## MFM capacitor at V = 0 (film: Pca21 Hf$_{0.5}$Zr$_{0.5}$O$_{2}$ (001), both electrodes: MoN (0001) with N termination), 8 cation layers thick, ordered alloy, NiAs-type MoN strained to match the film, abrupt interfaces, single domain, polarization relative to cubic fluorite
PBEsol in Quantum ESPRESSO on r2SCAN+rVV10 geometries results
remark: not checked against measurements; the electrode is strained by up to 8.1%; an electrode reconstructed
through-thickness electric field in the film (positive along P, negative against it): 3.8 MV/cm

## ferroelectric Pca2_1 ZrO$_{2}$(001) film sandwiched between Mo(110) electrodes under short-circuit conditions, 8 cation planes thick, bcc Mo strained to fit the film, abrupt single-domain model, polarization counted from cubic fluorite, with 1 O added for each outermost cation at its top interface, polarized toward the top interface
RPBE on r2SCAN+rVV10 geometries results
remark: not checked against measurements
through-thickness electric field in the film (positive along P, negative against it): 0.2 MV/cm

## a shorted capacitor of polar (Pca21) Hf0.5Zr0.5O2 (001) between Ti-ended TiN(111) electrodes, 8 cation planes thick, ordered alloy, rock-salt TiN strained to fit the film, abrupt single-domain model, polarization counted from cubic fluorite, with Mo in place of the metal of the electrode's first plane at its top interface, polarized toward the top interface
TASK on r2SCAN+rVV10 geometries results
remark: not checked against measurements
through-thickness electric field in the film (positive along P, negative against it): 6.0 MV/cm

## shorted parallel-plate capacitor made of (0001)-oriented WZ Al$_{0.67}$Sc$_{0.33}$N and (111)-oriented, titanium-terminated TiN electrodes, 8 cation planes thick, ordered alloy with zigzag chains of the rarer cation, rock-salt TiN strained to fit the film, abrupt single-domain model, with Al in place of all the outermost cations at its top interface, polarized away from the top interface
r2SCAN+rVV10 results
remark: not checked against measurements; the electrode is strained by up to 5.6%
through-thickness electric field in the film (positive along P, negative against it): 6.3 MV/cm

## ferroelectric Pca2_1 Hf$_{0.5}$Zr$_{0.5}$O$_{2}$(001) film sandwiched between W(110) electrodes under short-circuit conditions, 8 cation planes thick, ordered alloy, bcc W strained to fit the film, single domain, polarization counted from cubic fluorite, with Ga in place of all the outermost cations and 1/2 O removed for each outermost cation at its top interface, polarized toward the top interface
RPBE on r2SCAN+rVV10 geometries results
remark: not checked against measurements; an interface reacted
through-thickness electric field in the film (positive along P, negative against it): 1.9 MV/cm

## a shorted capacitor of polar (Pca21) Hf0.5Zr0.5O2 (001) between Mo(110) electrodes, 8 cation planes thick, ordered alloy, bcc Mo strained to fit the film, abrupt single-domain model, polarization counted from cubic fluorite, with 1/2 O removed and 1/2 F added for each outermost cation at its top interface, polarized away from the top interface
RPBE on r2SCAN+rVV10 geometries results
remark: not checked against measurements
through-thickness electric field in the film (positive along P, negative against it): 0.2 MV/cm

## MFM capacitor at V = 0 (film: Pca21 ZrO$_{2}$ (001), both electrodes: ZrB$_{2}$ (0001) with Zr termination), t$_{FE}$ = 8 cation layers, ZrB$_{2}$ (AlB$_{2}$ type) strained to the FE, abrupt interfaces, single domain, P referenced to Fm-3m fluorite
TASK on r2SCAN+rVV10 geometries results
remark: not checked against measurements; the film became distorted at an interface
through-thickness electric field in the film (positive along P, negative against it): -2.1 MV/cm

## MFM capacitor at 0 V (ferroelectric: Pca21 Hf$_{0.5}$Zr$_{0.5}$O$_{2}$ (111), both electrodes: Pt (111)), 6 cation planes thick, ordered alloy, fcc Pt strained to fit the film, abrupt single-domain model, polarization counted from cubic fluorite, with Si in place of all the outermost cations at its top interface, polarized away from the top interface
PBEsol on r2SCAN+rVV10 geometries results
remark: not checked against measurements; an electrode reconstructed; rough, as the potential in the film isn't linear; the film became distorted at an interface
through-thickness electric field in the film (positive along P, negative against it): -6.6 MV/cm

## ferroelectric Pca2_1 HfO$_{2}$(111) film sandwiched between Ru(0001) electrodes under short-circuit conditions, 10 cation layers thick, hcp Ru strained to match the film, abrupt interfaces, single domain, polarization relative to cubic fluorite
LDA on r2SCAN+rVV10 geometries results
remark: not checked against measurements
through-thickness electric field in the film (positive along P, negative against it): 0.9 MV/cm

## a shorted capacitor of polar (Pca21) ZrO2 (001) between W(110) electrodes, 8 cation planes thick, bcc W strained to fit the film, abrupt single-domain model, polarization counted from cubic fluorite, with 1/2 N added for each outermost cation at its top interface, polarized toward the top interface
PBEsol on r2SCAN+rVV10 geometries results
remark: not checked against measurements
through-thickness electric field in the film (positive along P, negative against it): -0.3 MV/cm

## shorted parallel-plate capacitor made of (0001)-oriented WZ Ga$_{0.67}$Sc$_{0.33}$N and (111)-oriented, zirconium-terminated ZrN electrodes, thickness: 8 cation planes, alloy ordering: zigzag chains of the minority cation, electrodes: B1 ZrN strained to the film, domain state: single
r2SCAN+rVV10 results
remark: not checked against measurements; an interface reacted; carriers spilled into the film in r2SCAN+rVV10, so barriers and fields reflect a pinned band edge, not the interface
through-thickness electric field in the film (positive along P, negative against it): 7.8 MV/cm

## a shorted capacitor of tetragonal (P4mm) PbZr0.5Ti0.5O3 (001) between Rh-ended RhAl(001) electrodes, 16 cation planes thick, ending in (Zr,Ti)O2 below and PbO above, ordered alloy, CsCl-type RhAl strained to fit the film, abrupt single-domain model, polarized toward the top interface
TASK on r2SCAN+rVV10 geometries results
remark: not checked against measurements; the electrode is strained by up to 5.2%
through-thickness electric field in the film (positive along P, negative against it): -1.8 MV/cm

## ferroelectric orthorhombic (Pca2_1) Hf$_{0.5}$Zr$_{0.5}$O$_{2}$(001) sandwiched between short-circuited Co-terminated CoSi$_{2}$(001) electrodes, ordered-alloy film of 8 cation layers, fluorite-structure CoSi$_{2}$ strained to the film lattice, monodomain with sharp interfaces, polarization relative to the cubic fluorite phase
LDA on r2SCAN+rVV10 geometries results
remark: not checked against measurements; the electrode is strained by up to 5.1%
through-thickness electric field in the film (positive along P, negative against it): 8.3 MV/cm

## monoclinic P21/c HfO$_{2}$ (001) sandwiched between O-terminated IrO$_{2}$(100) electrodes under short-circuit conditions, 8 cation planes thick, clamped to the polar phase's lattice, twofold axis a along the polar phase's long axis, rutile IrO2 strained to fit the film, abrupt single-domain model
TASK on r2SCAN+rVV10 geometries results
remark: not checked against measurements; the electrode is strained by up to 5.1%; an electrode reconstructed
absolute value of the out-of-plane field E$_{z}$ in the film: 1.7 MV/cm

## tetragonal PbZr$_{0.5}$Ti$_{0.5}$O$_{3}$(001) thin film (space group P4mm) with platinum (001) top and bottom electrodes shorted together, 16 cation planes thick, ending in (Zr,Ti)O2 below and PbO above, ordered alloy, fcc Pt strained to fit the film, abrupt single-domain model, polarized toward the top interface
RPBE on r2SCAN+rVV10 geometries results
remark: not checked against measurements
through-thickness electric field in the film (positive along P, negative against it): -0.7 MV/cm

## wurtzite Al$_{0.67}$Sc$_{0.33}$N(0001) film sandwiched between two Mo(110) electrodes under short-circuit boundary conditions, 8 cation planes thick, ordered alloy with zigzag chains of the rarer cation, bcc Mo strained to fit the film, single domain, with Si in place of all the outermost cations at its top interface, polarized away from the top interface
LDA on r2SCAN+rVV10 geometries results
remark: not checked against measurements; an interface reacted
through-thickness electric field in the film (positive along P, negative against it): 3.0 MV/cm